TiVGeC [P-3m1, No. 164] was studied in r2SCAN, where its occupied V d-band center equals -2.66 eV.
K₃YSb₂O₆ [P-3m1, No. 164] was studied in r2SCAN, where its crystal density equals 4.04 g cm⁻³, its E_hull (compound itself excluded from the hull) equals -52 meV per atom and its cohesive energy equals 4.58 eV atom⁻¹.
Within r2SCAN, a (112)-oriented Fe₆GeB₂ surface [Immm, No. 71] is found to have a surface energy of 2.0 J/m².
Within r2SCAN, Nb5Ge3 [I4/mcm] is found to have a ΔH_f of -0.6 eV atom⁻¹.
NiAs-type MnSb [P63/mmc] was studied in r2SCAN with spin-orbit coupling in second variation, where its r2SCAN m_orb at the site with the largest local moment equals 0.032 μ_B.
MgSb2Te4 [R-3m] was studied in HSE06, where its computed minimum vertical gap between the valence and conduction bands equals 0.77 eV.
LiCaMgSiN₃ [C2/m, No. 12] was studied in an optimally tuned hybrid (PBE-based), where its computed E_g^dir − E_g (optimally tuned hybrid) equals 0.47 eV, its short-range HFX fraction α_SR (tuned) equals 26.0 % and its spread of the Wannier function used for tuning equals 1.50 Å².
C₄S₂F₁₂ [P2₁/c, No. 14] was studied in r2SCAN+D4, where its ΔH_f equals -1.4 eV atom⁻¹.
Within diffusion Monte Carlo on cohesion (with LDA's fixed nodes), Ba(BrO₃)₂·H₂O [C2/c, No. 15] is found to have a DMC cohesive energy of 3.19 eV atom⁻¹.
β-TeI was studied in HSE06, where its computed bandgap equals 1.3 eV. In experiments on it, the band gap is 0.78 eV (β, single crystal, thermal gap from conductivity, electrical conductivity vs temperature).
Within r2SCAN, Hf₃ZrC₂ [R-3m, No. 166] is found to have a magnetic moment of 0.0 Bohr magnetons per atom.
Li5Hf3Se8 [R-3m] was studied in r2SCAN+rVV10, where its magnetic moment equals 0.0 Bohr magnetons per atom.